{"formula": "Hg2IrBr8", "sg": "C2/m", "xc": "r2SCAN+rVV10", "in-plane electron mass [m₀]": 17, "electron effective mass for density of states calculations [m₀]": 8.6, "effective density of states in the conduction band at room temperature [cm⁻³]": 6.3e+20, "gap to the next-higher conduction band in the same spin channel [eV]": 1.91, "effective mass of a hole (m*_h) [m₀]": 3.1, "in-plane hole effective mass [m₀]": 3.1}